GaSr₃N₃ (space group P6₃/m), Ga vacancy (V_Ga), in the growth that favours it most by r²SCAN with HSE06 band edges (remark: further charges may be stable) => formation energy at the VBM for charge state +3 -1.16 eV, formation energy at the VBM for charge state +2 -0.25 eV
Ca3ZrSi2O9 (space group P21/c), F on O's site, site 4e at 0.34 0.61 0.02, in the growth that favours it most by r²SCAN with HSE06 band edges => formation energy at the VBM for charge state +1 -3.77 eV, formation energy at the VBM for charge state 0 1.54 eV, formation energy at the VBM for charge state -1 7.49 eV